Simulation summary

Dy₂O₂(CN₂) (P3̄m1) by r2SCAN meta-GGA → highest polar LO phonon frequency 2230 1/cm
α-Eu₂GeS₄ by r²SCAN and HSE06 → highest polar LO phonon frequency 419 1/cm
CrP₃O₉ (P2₁/c) by r²SCAN+U and HSE06 → highest polar LO phonon frequency 1342 1/cm
Rb2C6O4Br2·2H2O (P21/c) by r²SCAN and r²SCAN+rVV10 → highest polar LO phonon frequency 3645 1/cm
Mo₃Te₄Se₂ (P3m1) by r²SCAN and r²SCAN+rVV10 → highest polar LO phonon frequency 337 1/cm
ZnAlON (Pca2₁) by r2SCAN meta-GGA → highest polar LO phonon frequency 936 1/cm
Ga₂Si₂O₇ (P2₁/c) by r2SCAN meta-GGA → highest polar LO phonon frequency 1237 1/cm
C18H16MnN5O4 (P-1) by r²SCAN+rVV10 and HSE06 → highest polar LO phonon frequency 3197 1/cm